Computed values

| formula | functional | result |
|---|---|---|
| orthorhombic SiS2 (010) on a cubic PbSe (100) substrate | r2SCAN+rVV10 with HSE06 band edges | VBO (film − the substrate) -2.45 eV |
| tetragonal Ba2ZnN2 (110) on a monoclinic Nb2O5 (100) substrate | r2SCAN+rVV10 with HSE06 band edges | VBO (film − the substrate) 3.04 eV; CBO (film − the substrate) 0.12 eV |
| cubic LiBr (100) on a tetragonal ZnGa2Te4 (100) substrate | r2SCAN+rVV10 with HSE06 band edges | VBO (film − the substrate) -1.35 eV; CBO (film − the substrate) 3.25 eV |
| orthorhombic Rb2Se3 (010) on a rhombohedral NaInS2 (10-14) substrate | r2SCAN+rVV10 with HSE06 band edges | VBO (film − the substrate) 1.28 eV; CBO (film − the substrate) 0.02 eV |